Calculated properties

With r²SCAN+rVV10, we obtain for YCoGa2(111) surface in Cmmm, #65 a WF of 3.9 eV.

With DFT-r2SCAN, we obtain for SrRh2B2(111) surface in Fddd, #70 a WF of 2.6 eV.

Calculations on the (0001) surface of SrLa2Ga6 in P6/mmm with DFT-r2SCAN yield a WF of 2.0 eV.

Calculations on the (210) surface of HfNbAs in Pnma with DFT-r2SCAN yield a WF of 4.0 eV.